DFT results

Crystal, System, Functional, Bond distance of the new C-Si bond in the product state [Å]
otherwise H-covered 3C-SiC(001)-2×1, "reaction C2H4(g) → C2H4* (addition to dangling bonds; one C atom bonds to the bare site) at a bare Si atom, next to an H-covered Si atom, in-plane cell area 1.52 nm²", r2SCAN+rVV10, 1.92